Computed values

When CdAg (P4/mmm) is calculated with PBE, the density of states within about 0.4 eV of the Fermi level is 0.261 states/eV per atom.
We ran r2SCAN+rVV10 on NbMoSe3Te (P3m1) and found that its density of states within about 0.4 eV of the Fermi level is 0.429 states/eV per atom.
When Zn_Al in monoclinic molybdenum aluminum boride (MoAlB) (C2/c) (substituted fraction x = 1/10) is calculated with PBEsol, the density of states within about 0.4 eV of the Fermi level is 0.224 states/eV per atom.
When neutral V_Pt (next to 8 Pt and 4 Rh) in tetragonal Pt-Rh compound Pt5Rh3 (I4/mmm) (32-atom simulation cell, -0.5% equibiaxial strain parallel to (001)) is calculated with r2SCAN, the density of states within about 0.4 eV of the Fermi level is 1.475 states/eV per atom.
We ran r2SCAN on rhombohedral strontium magnesium iridium oxide (Sr3MgIrO6) (R-3c) (remark: doubtful) and found that its density of states within about 0.4 eV of the Fermi level is 0.312 states/eV per atom and its spin polarisation near the Fermi level is -73.13 %.
When Pt2ZnCoO4 (P2/m) is calculated with r2SCAN (remark: doubtful), the density of states within about 0.4 eV of the Fermi level is 0.461 states/eV per atom.
We ran r2SCAN on Zr_Hf in rhombohedral hafnium niobium carbide (HfNb3C4) (R-3m) (substituted fraction x = 1/4) and found that its density of states within about 0.4 eV of the Fermi level is 0.316 states/eV per atom.
We ran PBE+rVV10L on monoclinic titanium molybdenum germanide (TiMo3Ge8) (Pm) and found that its density of states within about 0.4 eV of the Fermi level is 0.366 states/eV per atom.
When Si_C in trigonal Y2CH2 (P-3m1) (substituted fraction x = 1/6) is calculated with PBEsol, the density of states within about 0.4 eV of the Fermi level is 0.284 states/eV per atom.
When Cr_Mo in orthorhombic tungsten molybdenum silicide (WMoSi4) (Fddd) (substituted fraction x = 1/4) is calculated with PBEsol, the density of states within about 0.4 eV of the Fermi level is 0.138 states/eV per atom.
We ran PBE on Ta_Ti in orthorhombic Ti-Co-Pt-Al compound TiCoPt2Al2 (Amm2) (substituted fraction x = 1/6) and found that its density of states within about 0.4 eV of the Fermi level is 0.677 states/eV per atom, its spin polarisation near the Fermi level is 3.10 % and its largest spin moment on one atom is 0.410 μB.
When Sc_Ta (site 3 of 3) in trigonal zirconium tantalum carbide (ZrTa5C6) (P-3m1) (6.67% Sc substitution) is calculated with PBE, the density of states within about 0.4 eV of the Fermi level is 0.293 states/eV per atom.
We ran PBE on B_N (next to 4 Nb and 2 Ta) in orthorhombic tantalum niobium nitride (TaNb3N4) (Fmm2) (8.33% B substitution) and found that its density of states within about 0.4 eV of the Fermi level is 0.280 states/eV per atom.
We ran PBE on Ga substituting for Si (site 2 of 2) in V3MoCo4Si4 (P-43m) (12.5% Ga) (remark: doubtful) and found that its density of states within about 0.4 eV of the Fermi level is 0.246 states/eV per atom.
When a neutral N vacancy in Ga2NAs (P3m1) (36-atom cell) is calculated with r2SCAN, the density of states within about 0.4 eV of the Fermi level is 0.144 states/eV per atom.
When Ga2NP (P3m1) is calculated with PBE, the density of states within about 0.4 eV of the Fermi level is 0.070 states/eV per atom.